Simulation summary

According to r²SCAN-L, Ba2FePbO6 [Fm-3m] (remark: not the ground state) has a near-Fermi-level density of states (DOS, window half-width ≈ 0.2 eV) of 0.103 states/eV per atom, a spin polarisation near the Fermi level of -15.73 % and a largest local magnetic moment (spin contribution) of 2.649 μB. At the AM05 level, PdLi4 [Immm] shows a near-Fermi-level density of states (DOS, window half-width ≈ 0.2 eV) of 0.341 states/eV per atom. At the BEEF-vdW level, NiRu₇ [Pmmm] shows a near-Fermi-level density of states (DOS, window half-width ≈ 0.2 eV) of 1.052 states/eV per atom. At the GFN1-xTB (tight binding) level, NbWMoS6 [P3m1] (remark: doubtful: it relaxed to a cell whose proportions differ from the given one's by over 8%) shows a near-Fermi-level density of states (DOS, window half-width ≈ 0.2 eV) of 0.495 states/eV per atom, a modulus of rigidity (Hill average) of 27.65 GPa, a Young's modulus (Voigt–Reuss–Hill average) of 71.34 GPa, a second-order elastic constant C11 of 158.3 GPa, a second-order elastic constant C12 of 40.63 GPa and a second-order elastic constant C13 of 14.17 GPa. At the r²SCAN+SOC level, AuCuZn₂ [Pmmn] (-2.4% (001) biaxial strain, out-of-plane dimension fixed) shows a near-Fermi-level density of states (DOS, window half-width ≈ 0.2 eV) of 0.274 states/eV per atom. At the BEEF-vdW level, AgCoCu₃ [R3m] (-1% isotropic strain within the (0001) plane) shows a near-Fermi-level density of states (DOS, window half-width ≈ 0.2 eV) of 0.542 states/eV per atom, a spin polarisation near the Fermi level of -45.66 %, a largest local magnetic moment (spin contribution) of 1.720 μB, an E_strain of 2.320 meV atom⁻¹ and a half-trace of the in-plane stress tensor (compression negative) of -2.755 GPa. According to WC, Sc4CAs2 [I4/mmm] (on the lattice of Sc4CSb2) has a near-Fermi-level density of states (DOS, window half-width ≈ 0.2 eV) of 0.941 states/eV per atom. At the DFT (r2SCAN) level, AlLa₄Zn₂ [R3̄m] shows a near-Fermi-level density of states (DOS, window half-width ≈ 0.2 eV) of 0.975 states/eV per atom. At the OFR2 level, Co₄MoTi₅ [P4/mmm] (+1.5% isotropic strain within the (001) plane) shows a near-Fermi-level density of states (DOS, window half-width ≈ 0.2 eV) of 1.015 states/eV per atom. At the DFT-PBEsol level, C₂Cr₃N₂Ti [C2/m] (with the lattice vectors of HfCr₃C₂N₂) shows a near-Fermi-level density of states (DOS, window half-width ≈ 0.2 eV) of 0.485 states/eV per atom. According to DFT-PBEsol, Re3Fe [P63/mmc] (on the lattice of Mn3Fe) has a near-Fermi-level density of states (DOS, window half-width ≈ 0.2 eV) of 0.742 states/eV per atom. At the DFT (r2SCAN) level, Al₅RhZr [P4/mmm] (-2.4% (100) biaxial strain, out-of-plane dimension fixed) shows a near-Fermi-level density of states (DOS, window half-width ≈ 0.2 eV) of 0.288 states/eV per atom and a half-trace of the in-plane stress tensor (compression negative) of -8.587 GPa. At the r²SCAN+SOC level, NV₄ [Pm3̄m] (with the lattice vectors of Mn₄N) shows a near-Fermi-level density of states (DOS, window half-width ≈ 0.2 eV) of 0.975 states/eV per atom. According to DFT (r2SCAN), Au₆Ni₂Ta [C2/m] has a near-Fermi-level density of states (DOS, window half-width ≈ 0.2 eV) of 0.381 states/eV per atom. At the SCAN level, W2Nb2C3 [C2/m] shows a near-Fermi-level density of states (DOS, window half-width ≈ 0.2 eV) of 0.395 states/eV per atom. At the DFT (LDA) level, GeNi₇ [P6̄m2] shows a near-Fermi-level density of states (DOS, window half-width ≈ 0.2 eV) of 1.632 states/eV per atom, a spin polarisation near the Fermi level of -49.24 % and a largest local magnetic moment (spin contribution) of 0.440 μB.